Calculated properties

Q: What does r2SCAN give for Ba3Hf2O7 (space group I4/mmm) (-0.75% biaxial strain in the (100) plane)?
A: The low-frequency dielectric constant is 29.3.